| crystal | symmetry | functional | remark | formation energy [eV per atom] |
|---|---|---|---|---|
| Ba₂Mg₂BiAsH₂ | P2₁/m | PBEsol | - | -0.74 |
| MgGa₂SiN₄ | I4̄2m | LDA | doubtful: it includes the strain energy of another functional's geometry | -1.14 |